DFT results

1. organosilicate glass (SiCOH) with CH2 as a quarter of its bridges (modelled as Si32C16O48H32), reaction Si-O + H2S → Si-SH + H-O of one molecule with one Si-O bond, at one 1.64 Å bond picked for a low transition state, with the attacked Si bonded to 3 O and 1 C, and the leaving O to 2 Si at an angle of 135° to the bond: r2SCAN on r2SCAN+rVV10 geometries (remark: the same calculation in r2SCAN+rVV10 missed its lab check on reaction energies; the glass is a bond-switching model) reaction energy relative to the gas-phase molecule and the pristine glass (negative = exothermic) 0.96 eV
2. CHF3 at the CH3-terminated Si(111) surface, one CH3 per topmost Si, coverage 0.87 × 10¹⁴ cm⁻², molecular state: HSE06-D3//r2SCAN+rVV10 (remark: not checked against measurements) ΔE_ads (negative means binding) -0.13 eV
3. reaction CuCl* + H* → Cu* + HCl* on Al/Cu-terminated θ-CuAl2(101): r2SCAN+rVV10//rev-vdW-DF2 (remark: this method puts whole depositions too far uphill) ΔE_rxn (species adsorbed separately) 1.69 eV
4. zinc-blende InP (F-43m), In on P's site, net spin 2 μB at charge 0 and 1 μB at charge -1: HSE06 + one-dimensional multiphonon theory (remark: from an extrapolated curve; other routes probably dominate; such values missed their lab check badly, and real capture can be far faster) hole-capture cross section of the -1 charge state at 450 K, direct multiphonon process 4.7e-20 cm², hole capture coefficient C_p at room temperature by direct multiphonon capture, initial charge state -1 7.7e-15 cm³/s, E_a of the hole-capture cross-section σ_p(T) around 300 K (initial charge state q = -1) 0.29 eV
5. amorphous In-Zn oxide (In:Zn = 1:2), Zn atom (neighbours O at 1.87, 2.00 and 2.03 Å; nearest metal Zn at 2.75 Å; 1.94 Å from the defect) with the most spin in its sphere at an O vacancy with one H 2.7 Å away (charge 0; as H on metal; the missing O was bonded to 1 In and 3 Zn; the metals nearest to the vacant site are Zn at 1.8 Å, Zn at 1.9 Å, Zn at 1.9 Å, In at 2.6 Å and In at 2.9 Å): r2SCAN meta-GGA (remark: not checked against measurements; a learned potential made the glass; it may ionize in a larger cell; the isotropic part lacks core polarization; this form is never the stable one in HSE06) zinc-67 isotropic hyperfine constant 296 MHz, principal ⁶⁷Zn HFCC (smallest in magnitude) 284 MHz, zinc-67 principal hyperfine parameter A of intermediate magnitude 287 MHz, principal ⁶⁷Zn hyperfine coupling constant of largest magnitude 316 MHz
6. Ge(111) with one H on each top Ge atom, etch step (*Ge)3GeBr + HCl(g) → (*Ge)2GeBrCl + *GeH (HCl breaking the Ge-Ge back bond), lateral cell area of 1.25 nm²: HSE06-D3(BJ)//r2SCAN+rVV10 with a ωB97M-V cluster correction (remark: not checked against measurements) pre-reaction adsorption energy, negative for a bound state -0.22 eV, reaction energy from the separated reactants to the product 0.57 eV
7. a-GaZnO (Ga:Zn = 1:1), O atom (bonded to 2 Ga and 1 Zn; 3.35 Å from the defect) at interstitial H (charge +1; as a hydroxyl; nearest metals Ga at 2.4 Å, Zn at 2.5 Å, Ga at 2.6 Å, Zn at 3.1 Å and Zn at 3.1 Å): LAK on r2SCAN geometries (remark: such values missed their lab check; a learned potential made the glass; includes a lasting rearrangement of the glass) C_Q(¹⁷O) 4.45 MHz
8. InF3 (01-12) surface, ligand transfer F* + HI → I* + HF, which hands I to a top In atom (originally bonded to 6 F), lateral cell area of 1.17 nm²: r2SCAN+rVV10 interatomic I-In distance in the activated complex (bond made by the reaction) 3.12 Å, interatomic H-F distance in the activated complex (bond made by the reaction) 1.68 Å, r(H-I) at the TS, bond broken 1.65 Å, r(F-In) at the TS, bond broken 2.52 Å, lower bound on the imaginary frequency of the transition state 183 1/cm
9. reconstructed bare m-HfO2 (001), with O swapped for 2 Cl at 2.8 nm⁻², recoil ejection of HfCl from the surface, HfCl kicked as a whole normal to and out of the surface, 3 Hf-O and 1 Hf-Cl bonds to the surface, Hf lying 2.27 Å below the top atom, 1.06 nm² lateral cell, 0 K: r2SCAN molecular dynamics (remark: not checked against measurements; may be off, as the trajectory didn't conserve energy well) est. post-escape outward K.E. of HfCl2O (recoil energy 12.06 eV) 0.44 eV
10. amorphous In-Ga-Zn oxide (In:Ga:Zn = 2:3:1), O atom (bonded to 1 In, 2 Ga and 1 Zn at 1.83 to 2.42 Å), defect-free, quenched sample 7: LAK on r2SCAN geometries (remark: such values missed their lab check; a learned potential made the glass) C_Q(¹⁷O) 3.98 MHz
11. ZB ZnS(110) at a coverage of 1 H2S per top-layer Zn (2/3 as H2S*, 1/3 as SH* + H*), band of the S-H stretch of hydrogen-bonded SH2 bonded to Zn (the lower in wavenumber of 2 such; one mode per cell), lateral cell size 1.2 nm²: rev-vdW-DF2 harm. freq. 2020 1/cm
12. amorphous Ga2O3 (a-Ga2O3), Ga atom (bonded to 6 O; 3.82 Å from the defect) at an O vacancy holding two H (charge +2; as one H on metal and a hydroxyl; the missing O was bonded to 3 Ga; nearest metals Ga at 1.8 Å, Ga at 1.8 Å, Ga at 2.3 Å, Ga at 2.9 Å and Ga at 3.3 Å): HSE06 on r2SCAN geometries (remark: such values missed their lab check; a learned potential made the glass; the sign means little, as η is near 1) C_Q (e²qQ/h) of ⁷¹Ga -13.1 MHz
13. monoclinic (P21/c) Hf0.75Zr0.25O2 with Gd on 12.5% of the cation sites and compensating vacancies on 3.12% of the O sites, stress-free, one quasi-random Hf21Zr7Gd4O62 cell: DFT-LDA (remark: not checked against measurements) mean electronic dielectric constant 4.94
14. a-InGaZnO (In:Ga:Zn = 3:1:1), In atom (neighbours O at 2.04, 2.05, 2.09, 2.10 and 2.45 Å; nearest metal Ga at 2.92 Å; 2.27 Å from the defect) at an O vacancy (charge +2; the missing O was bonded to 2 In and 1 Ga; nearest metals Ga at 1.7 Å, In at 2.1 Å, In at 2.3 Å, In at 3.2 Å and Ga at 3.3 Å): LAK ΔSCF on r2SCAN geometries (remark: not checked against measurements; a learned potential made the glass; without the cell's charged background, about 0.2 eV higher per unit of positive charge) In 3d core-level shift (CLS) from the mean In binding energy in the pristine film 0.35 eV
15. cubic boron nitride (F-43m), B self-interstitial, total magnetic moment 1 μB for q = +2 and 0 μB for q = +1: DD-r2SCAN (remark: one charge is never the lowest (negative U)) ΔQ in the one-dimensional configuration coordinate diagram (+2/+1) 3.97 amu^½ Å, ΔR_max between charge states +2 and +1 0.88 Å
16. H-saturated 4H-SiC(000-1) (one H on each topmost C) after 24.4 O/nm² of adsorption, lateral cell area of 0.98 nm²: r2SCAN+rVV10 (remark: a rebuilt layer, which a real surface needn't reach; from a provisional projection; on the hexagonally stacked one of this polytype's two terraces) bond-averaged O–Si ICOHP for added O with 2-fold Si coordination and at least one bonded Si more than 0.6 Å above it -8.76 eV, mean O–Si bond index ICOBI for added O located more than 0.6 Å below the topmost of its 2 bonded Si 0.76
17. second transition state in the aqueous cleavage of the Ge-O bond of Ge(OH)3-OSiH3 (a cluster model of SiGe's oxide) by HF2⁻, 4 further explicit waters, etchant at 1 mol/L, associative path; at this point: Ge-O breaks and H transfer: ωB97M-V/SMD//B3LYP-D4 WBI of the Ge–O bond to the leaving group 0.27, IAO atomic charge at the Ge centre 1.76 e, partial charge on the leaving oxygen from intrinsic atomic orbital analysis -0.88 e
18. a-InGaZnO (In:Ga:Zn = 1:4:1), O atom (bonded to 2 Ga and 1 Zn at 1.83 to 1.90 Å), pristine structure from quench run 6: LAK on r2SCAN geometries (remark: such values missed their lab check; a learned potential made the glass) C_Q(¹⁷O) 4.64 MHz
19. corundum (alumina), complex formed by a Hf-on-Al substitution and a vacant Al site, charge -3, spin 1/2, about C1 symmetry, nucleus: Al with 6 O at 1.86 to 1.95 Å, part of the defect, 3.58 Å from the atom with the most spin: HSE06 hybrid DFT (remark: the isotropic part lacks core polarization) smallest-magnitude principal value of the ²⁷Al hyperfine tensor 6.60 MHz, ²⁷Al principal hyperfine constant A_ii (middle in magnitude) 6.75 MHz, ²⁷Al principal hyperfine constant A_ii (largest in magnitude) 8.37 MHz
20. N adatom defect on a suspended 1T-SnSe2 monolayer: HSE06 hybrid DFT (remark: the same atoms are lower as another defect; not checked against measurements) neutral-state formation energy with gaseous N2 as the reference phase 3.12 eV
21. an extra Ta atom in amorphous Ru72B28, relaxed from the largest voids, mean over sites: r2SCAN meta-GGA (remark: a learned potential made the glass) Bader charge of Ta at the saddle point of the lowest-barrier hop 1.45 e, atoms-in-molecules (AIM) volume of Ta at the saddle of the easiest diffusion jump 12.3 Å^3, on-site magnetic moment of tantalum at the saddle point of the lowest-activation-energy hop 0 μ_B, Ta nearest-neighbor distance in the transition state of the easiest hop 2.42 Å
22. Ga dangling bond with two As and one O back-bond near the Al2O3/Ga-terminated GaAs(001) interface, 0.5 Å into the GaAs from interface 2, the lower cation-terminated (001) face of GaAs against Al2O3, total charge 0, reaction: Ga• + HCl → Ga-Cl + H: r2SCAN meta-GGA (remark: one path at one site in one model; an end point may not be fully relaxed; may include a change elsewhere in the stack; not checked against measurements) reaction energy for infinitely separated reactants and products 0.77 eV
23. amorphous InGaZnO4 (a-InGaZnO4), O atom (bonded to 1 In, 1 Ga and 2 Zn; 2.48 Å from the defect) at an O vacancy with one H 2.7 Å away (charge -1; as H on metal; the missing O was bonded to 1 In and 2 Zn; the metals nearest to the vacant site are Zn at 1.2 Å, Zn at 1.8 Å, In at 2.3 Å, Ga at 2.9 Å and Ga at 2.9 Å): HSE06 on r2SCAN geometries (remark: such values missed their lab check; a learned potential made the glass; metals trap two of the electrons, and in HSE06 such forms are almost never as stable as charge +1) C_Q(¹⁷O) -3.23 MHz
24. β-Si3N4(10-10) with 4.5 NH2 and 4.5 NH per nm², surface N atom (bonded to H and Si, and to W of the adsorbate; level with the adsorbate-free surface's top heavy atom) beside intact adsorbed WF6, coverage 0.76 per nm²: PBEsol ΔSCF on r2SCAN+rVV10 geometries (remark: its lab check passed, but had no case like this; a bond of the surface opens) BE(N 1s) relative to E_vac of the surface prior to adsorption (single-line experimental calibration) 402.07 eV, N 1s binding energy shift relative to the substrate peak 0.59 eV
25. a-InZnO (In:Zn = 1:5), O atom (bonded to 5 Zn; 2.71 Å from the defect) at an O vacancy (charge 0; the missing O was bonded to 2 In and 2 Zn; nearest metals In at 1.5 Å, Zn at 2.0 Å, In at 2.5 Å, Zn at 2.5 Å and Zn at 3.3 Å): r2SCAN meta-GGA (remark: such values missed their lab check; a learned potential made the glass; includes a lasting rearrangement of the glass) C_Q(¹⁷O) -2.09 MHz, asymmetry parameter of the nuclear quadrupole interaction 0.55
26. a-InGaO (In:Ga = 1:2), O atom (neighbours Ga at 1.81 Å (which has 4 O), In at 2.08 Å (5 O), In at 2.26 Å (5 O); 2.54 Å from the defect) at an O vacancy (charge 0; the missing O was bonded to 2 In and 1 Ga; nearest metals Ga at 1.5 Å, In at 1.8 Å, In at 2.3 Å, Ga at 3.4 Å and Ga at 3.4 Å): HSE06 ΔSCF on r2SCAN geometries (remark: not checked against measurements; a learned potential made the glass) O 1s core-level shift (CLS) from the mean O binding energy in the pristine film -0.47 eV
27. cubic gallium arsenide, Rh-on-Ga substitution, total magnetic moment 1 μB for q = +1 and 2 μB for q = 0: r2SCAN meta-GGA (remark: the spin is unsure; this method missed its lab check) ε(1+/0) − E_v 0.32 eV, donor ionization energy (1+/0) 0.64 eV
28. gas-phase ion-pair formation e⁻ + La(NH2)(NMe2)2 → La(NMe2)2⁺ + NH2⁻ + e⁻: ωB97M-V//ωB97X-D3(BJ) (remark: not checked against measurements) thermodynamic threshold energy at 0 K 7.93 eV
29. rhombohedral barium titanate, Ru-on-Ti substitution: r2SCAN with HSE06 band edges zero-phonon transition energy for hole capture by the q = 0 defect 2.20 eV, relaxation energy E_rel (hole capture, initial charge 0) 0.84 eV, mean phonon energy E_ph for capture of a hole by the 0 charge state 70 meV, lower bound on the electron–phonon coupling strength (Huang–Rhys S) for hole capture at defect charge 0 11.9, classical barrier for nonradiative hole capture in charge state 0 0.56 eV, photoluminescence linewidth at room temperature for recombination of a valence-band hole with the defect in charge state 0 0.61 eV
30. vapor-phase ligand metathesis of ZrH2F2 with SiH4 giving ZrH3F and SiH3F: r2SCAN-D4//ωB97X-D3(BJ) (remark: not checked against measurements) Δ_rH(298 K) 125.0 kJ mol⁻¹
31. adsorbed CH3OH → adsorbed CH2OH + adsorbed H on Ir(111) bearing 2.5 Me-amd ligands per nm², 1.61 nm² cell, Me-amd: N,N'-dimethylacetamidinate: rev-vdW-DF2 (remark: this method missed its lab check on clean surfaces' barriers) intrinsic activation energy of the surface step, from the adsorbed reactant 0.81 eV, activation barrier for the back reaction starting from separately adsorbed products 0.86 eV, E_a,app (from the gas-phase reactant) 0.12 eV
32. oxidative addition RhCl3(g) + CH3CH2I(g) → Rh(C2H5)Cl3I(g): transition-state theory with Eckart tunneling on PBE0-D3(BJ)//ωB97X-D3(BJ) (remark: the same calculation in ωB97M-V missed its lab check on rates; a ground state's spin is unsure; needs a change of spin, so may be far slower; another path, which needs no crossing of spins, may set the rate; may be far slower at low pressure; backside and radical paths weren't searched) log10 of the high-pressure-limit rate constant (cm³ molecule⁻¹ s⁻¹) for the triplet pathway at 100 °C -15.8, log10 of the high-pressure-limit rate constant (cm³ molecule⁻¹ s⁻¹) for the triplet pathway at 200 °C -15.5, log10 of the high-pressure-limit rate constant (cm³ molecule⁻¹ s⁻¹) for the triplet pathway at 300 °C -15.2, log10 of the high-pressure-limit rate constant (cm³ molecule⁻¹ s⁻¹) for the triplet pathway at 400 °C -15.0